Compound, Space group, Case, Theory, Remark, Result
Y2Sc4O9, P-3c1, -, DFT-r2SCAN, -, compression modulus 172 GPa
triclinic C4H4I2, "P-1, No. 2", -, r2SCAN+rVV10, -, compression modulus 10 GPa
ScPtSi2, Pnma, -, DFT-r2SCAN, -, formation energy -0.9 eV atom⁻¹
tetragonal GeMgPr, "I4/mmm, No. 139", -, DFT-r2SCAN, -, ρ 5.38 g/cm3; energy above the lowest-energy combination of other phases -20 meV atom⁻¹; density of states at the Fermi level 0.50 per eV per atom
triclinic LaNi2O6Sb, "P-1, No. 2", -, r2SCAN+U+rVV10, -, highest magnetic moment on any atom 1.67 μ_B; J_s 0.00 T; energy of the lowest non-ferromagnetic order relative to the ferromagnetic state -45 meV per magnetic atom
monoclinic B10Ni19Y3(311) slab, "C2/m, No. 12", nonmagnetic calculation, DFT-r2SCAN, -, surface formation energy 2.3 J/m²
tetragonal O8SiZr3, "I-42m, No. 121", -, derived from a search for surface states (r2SCAN), may differ on a face or cut of like energy, bulk bandgap retention at the surface with a semilocal functional 92 %
orthorhombic BReTi(101) slab, "Cmcm, No. 63", -, DFT-r2SCAN, -, surface formation energy 3.2 J/m²
tetragonal Pd2SrY(111) slab, "P4/mmm, No. 123", -, r2SCAN+rVV10, -, workfunction 2.8 eV
K2PdBr4, P4/mmm, -, r2SCAN+rVV10, -, shear modulus 9 GPa; Young's modulus 22 GPa
tetragonal Fe5IrSi2, "P-4m2, No. 115", -, DFT-r2SCAN, -, ρ 9.40 g/cm3; energy above the lowest-energy combination of other phases 11 meV atom⁻¹; cohesive energy (E_coh) 5.27 eV atom⁻¹; density of states at the Fermi level 0.62 per eV per atom
triclinic FeIrO6Sr2(121) slab, "P-1, No. 2", -, DFT-r2SCAN, -, surface formation energy 1.3 J/m²
tetragonal Ca3O5Zr, "I4/mcm, No. 140", -, DFT-HSE06, -, calculated energy band gap 4.0 eV
orthorhombic K2O4Ru, "Pnma, No. 62", -, DFT-HSE06, -, calculated E_g (direct) 2.66 eV; calculated E_g^SOC 2.65 eV
CuGa3As2Te2, P-4m2, -, DFT-HSE06, -, calculated E_g (direct) 0.84 eV; ρ 5.59 g/cm3; energy above the lowest-energy combination of other phases 17 meV atom⁻¹
cubic Cu3Sb4Y3, "I-43d, No. 220", -, r2SCAN+rVV10, -, compression modulus 86 GPa